crystal & space group & system & functional & remark & result \\
\hline
orthorhombic Cu2Se4SnSr & Ama2 & - & PBE & - & unit cell dimension a 11.12 angstrom; b 10.93 angstrom; c 6.791 angstrom; mass per unit volume 5.226 g/cm3; mean nearest-neighbour distance 2.574 angstrom \\
monoclinic NiPt3Si4 & Pm & - & MACE-MPA-0 (machine-learned potential) & - & bulk modulus B0 179 GPa \\
tetragonal AsIn3Sb2 & I4/mmm & -3% (001) biaxial strain & PBE & - & relative change in the (001) interplanar spacing 1.793 % \\
orthorhombic Cu6GaGe & Pmm2 & - & PBEsol+D3(BJ) & - & density of states within about 0.2 eV of the Fermi energy 0.278 states/eV per atom \\
rock-salt CaSe & Fm-3m & - & PET-MAD-S 1.6 (machine-learned potential) & - & average volume per atom 26.2 Å³ per atom \\
hexagonal C2NbTa & P-6m2 & -1.5% (0001) biaxial strain & PBE & - & density of states within about 0.2 eV of the Fermi energy 0.825 states/eV per atom; elastic strain energy 10.46 meV per atom; mean in-plane stress σ∥ (positive = tensile) -9.741 GPa \\
monoclinic MoW2Zr & P2/m & - & SCAN & - & density of states within about 0.2 eV of the Fermi energy 0.772 states/eV per atom; average vF 4.953 10⁵ m/s \\
delta-NbNi3 & - & +1.2% (010) biaxial strain & AM05 & - & calculated energy band gap 0.00 eV \\
HfSn2N4 & Pm & on the lattice of GeSn2N4 & HSE06@PBE & - & calculated minimum direct energy gap 2.058 eV \\
MoS2 & - & sheet, +3% uniaxial strain along a shortest lattice vector & revPBE & - & CBM depth below vacuum 4.43 eV \\
hexagonal S2SnZn & P-6m2 & - & rSCAN & - & calculated minimum direct energy gap 1.535 eV \\
orthorhombic BaO6SrZr2 & Imm2 & -3% (010) biaxial strain & SevenNet-l3i5+D3(BJ) (machine-learned potential) & - & average volume per atom 14.0 Å³ per atom \\
W2S3Se & R3m & - & PET-OMat-S (machine-learned potential) & doubtful: it includes the strain energy of another functional's geometry & enthalpy of formation -0.72 eV/atom \\
orthorhombic B3InN3Sb & Pmm2 & - & PBE+D3(BJ) & - & unit cell dimension a 2.641 angstrom; b 6.786 angstrom; c 8.698 angstrom; mass per unit volume 3.313 g/cm3; mean nearest-neighbour distance 1.599 angstrom; minimum first-shell coordination distance d_min of In 2.250 angstrom \\
monoclinic HfNb2NiO8 & P2 & - & PBE+U & - & unit cell dimension a 4.810 angstrom; b 5.785 angstrom; c 5.126 angstrom; conventional-cell β 90.50 deg \\
monoclinic Mo2NbTi & C2/m & - & PBE & - & average volume per atom 16.4 Å³ per atom \\
PtS2 & - & nanosheet & LAK & - & calculated energy band gap 2.17 eV \\
trigonal As2O6Pt & P-31m & - & PBEsol & - & enthalpy of formation -0.90 eV/atom \\
tetragonal AuNa5O2S & P4/mmm & -1.6% (001) biaxial strain & PET-OMAD-S (machine-learned potential) & - & elastic strain energy 2.335 meV per atom; mean in-plane stress σ∥ (positive = tensile) -1.242 GPa \\
L10 NiZn & P4/mmm & +2% biaxial strain in the (001) plane & PBEsol & without LO-TO splitting & highest optical phonon frequency at Γ 276 cm^-1 \\
trigonal CGeO8Si2 & P3 & - & PBE & - & directional harmonic mean hole mass ⟨1/mh*⟩⁻¹ 2.002 mₑ \\
tetragonal Ca2HfO6Zr & P4/mmm & in the unit cell of Sr2HfZrO6 & mBJ & - & electron effective mass 0.66 mₑ \\
NaLiY2S4 & P-1 & P-1 order & MACE-MPA-0+D3(BJ) (machine-learned potential) & - & enthalpy of formation -1.98 eV/atom \\
monoclinic Ge2Sb2Te5 & Cm & uniaxial strain ε = -1.2% along [010] & PBEsol & - & average volume per atom 29.5 Å³ per atom \\